Calculated properties

According to HSE06@PBE, a sheet of PbSn3O4 (remark: doubtful) has a valence band maximum below the vacuum level of 5.90 eV.
According to DFT (PBE), Cu3Co (P4/mmm) has a volume per atom of 11.8 Å³ per atom.
At the r2SCAN meta-GGA level, In2O3 (P-3m1) shows a volumetric mass density of 7.430 g cm⁻³, a ⟨dNN⟩ of 2.160 Å, a length of lattice vector a of 3.430 Å, a cell parameter along the c axis of 6.092 Å and a ⟨d⟩ from the In site to its 7 NNs of 2.308 Å. Measurements on In2O3 (bcc, Ia-3) find a density of 7.18 g/cm³.
According to PW91, γ-Nb4N3 (I4/mmm) (+1.5% biaxial strain in the (110) plane, other dimensions held) has a DOS near EF (about ±0.2 eV) of 0.429 states/eV per atom.
At the DFT (PBEsol) level, KLiTa2O6 (R32) shows a conduction-band effective mass of 0.48 m₀.
At the HSE06@PBE level, In2SeS (Cm) shows a calculated energy gap of 1.11 eV.
At the DFT-LDA level, In3Ga4P7 (R3m) shows a calculated energy gap of 0.61 eV.
According to PET-OMAD-S (machine-learned potential), ZrTi4N5 (Immm) has a volume per atom of 9.8 Å³ per atom.